Calculated properties

crystal & case & functional & remark & result \\
\hline
gaseous tin dichloride (SnCl2) & Sn atom (bonded to 2 Cl), isolated molecule & r2SCAN ΔSCF on r2SCAN+rVV10 geometries & - & core-level Sn 3d5/2 binding-energy shift (relative to Sn bonded to 4 C in gaseous SnMe4) 2.95 eV; initial-state part of the Sn 3d5/2 shift (relative to Sn bonded to 4 C in gaseous SnMe4) 2.47 eV; final-state (screening) part of the Sn 3d5/2 shift (relative to Sn bonded to 4 C in gaseous SnMe4) 0.48 eV \\
amorphous In-Ga-Zn-O (In:Ga:Zn = 5:1:3) & O atom (neighbours Ga at 1.81 Å (which has 4 O), Zn at 1.94 Å (4 O), In at 2.27 Å (5 O); 2.98 Å from the defect) at an O vacancy (charge +1; the missing O was bonded to 4 In; nearest metals In at 2.0 Å, In at 2.0 Å, In at 2.3 Å, In at 3.6 Å and In at 3.7 Å) & LAK on r2SCAN geometries & not checked against measurements; a learned potential made the glass; it may ionize in a larger cell; this form is never the stable one in HSE06 & ¹⁷O isotropic hyperfine coupling constant -51.3 MHz; smallest-magnitude ¹⁷O A-tensor principal component -42.9 MHz; ¹⁷O hyperfine principal value (intermediate in magnitude) -43.3 MHz; principal value of A(¹⁷O) with the largest magnitude -67.6 MHz \\